When PaSb [No. 225] is calculated with r2SCAN meta-GGA, the magnetic moment is 0.00 μB/atom.
When Ge3Sr5 [No. 140] is calculated with DFT (PBE), the magnetic moment is 0.00 μB/atom.
We ran r2SCAN meta-GGA on L12 LaPd3 [Pm-3m] and found that its magnetic moment is 0.00 μB/atom.
When Heusler PbPd2Y is calculated with r2SCAN meta-GGA, the magnetic moment is 0.00 μB/atom.
When zinc orthophosphate (Zn3(PO4)2) [No. 14] is calculated with r2SCAN meta-GGA, the magnetic moment is 0.00 μB/atom.
When CsLaTe3Zn [No. 63] is calculated with r²SCAN+rVV10, the magnetic moment is 0.00 μB/atom.
When beta-gallium(II) sulfide [No. 194] is calculated with optB86b-vdW, the magnetic moment is 0.00 μB/atom.
When CFPa [No. 186] is calculated with r2SCAN meta-GGA, the magnetic moment is 0.00 μB/atom.
When mercury(II) tungstate (HgWO4) [No. 15] is calculated with r²SCAN+D4, the magnetic moment is 0.00 μB/atom.
We ran r²SCAN+rVV10 on Ce4Li2N4S3 [No. 160] and found that its magnetic moment is 0.00 μB/atom.
When LaMo3Ta5Ti [No. 129] is calculated with r2SCAN meta-GGA, the magnetic moment is 0.00 μB/atom.
We ran r2SCAN meta-GGA on H2PrPt2 [No. 191] (remark: 4f moments left out) and found that its magnetic moment is 0.00 μB/atom.
When InNi2Tb2 [No. 65] is calculated with r2SCAN meta-GGA (remark: 4f moments left out), the magnetic moment is 0.00 μB/atom.
When BiF7Pb2 [No. 8] is calculated with r2SCAN meta-GGA, the magnetic moment is 0.00 μB/atom.
We ran DFT (PBEsol) on AgMgNaSr [No. 129] and found that its magnetic moment is 0.00 μB/atom.
We ran r²SCAN+rVV10 on TaAsS2 [R-3m] (remark: the magnetic order is undecided) and found that its magnetic moment is 0.15 μB/atom.
We ran r²SCAN+rVV10 on Bi2Th [No. 129] and found that its magnetic moment is 0.00 μB/atom.
When rhombohedral K2LiAlF6 [R-3m] is calculated with r2SCAN meta-GGA, the magnetic moment is 0.00 μB/atom.
We ran r2SCAN meta-GGA on AsMnSc [No. 189] and found that its magnetic moment is 0.98 μB/atom.
When BeCdTe2 [No. 122] is calculated with r2SCAN meta-GGA, the magnetic moment is 0.00 μB/atom.
We ran r2SCAN meta-GGA on Ag3KS2 [No. 12] and found that its magnetic moment is 0.00 μB/atom.
When PrPt3 [Pm-3m] is calculated with r2SCAN meta-GGA (remark: 4f moments left out), the magnetic moment is 0.00 μB/atom.
We ran r2SCAN meta-GGA on NaTlHgF6 [I4mm] and found that its magnetic moment is 0.00 μB/atom.
When KSr2Br5 [I4/mcm] is calculated with r2SCAN meta-GGA, the magnetic moment is 0.00 μB/atom.
We ran r2SCAN meta-GGA on LaIrAl [Pnma] and found that its magnetic moment is 0.00 μB/atom.
We ran r2SCAN meta-GGA on rhombohedral YOF [R-3m] and found that its magnetic moment is 0.00 μB/atom.
When Cd3LaP3 [No. 62] is calculated with r2SCAN meta-GGA, the magnetic moment is 0.00 μB/atom.
We ran r2SCAN meta-GGA on Rh2Te4Ti [No. 12] and found that its magnetic moment is 0.00 μB/atom.
We ran r2SCAN meta-GGA on Sr2TaSbO6 [R3] and found that its magnetic moment is 0.00 μB/atom.
When AgBaBi [No. 59] is calculated with r²SCAN+rVV10, the magnetic moment is 0.00 μB/atom.
We ran r²SCAN+rVV10 on CaCs2I4 [No. 139] and found that its magnetic moment is 0.00 μB/atom.
When Hf2InMnPb2 [No. 123] is calculated with r2SCAN meta-GGA (remark: the magnetic order is undecided), the magnetic moment is 0.00 μB/atom.